DFT results

With DFT (PBE), we obtain for a (010)-oriented monoclinic SnGeS2 surface (#8) (5.9 Å film) a calculated minimum vertical band gap of 1.113 eV. With HSE06@PBE, we obtain for monoclinic HfZrSSe3 (#6) a calculated minimum vertical band gap of 1.312 eV.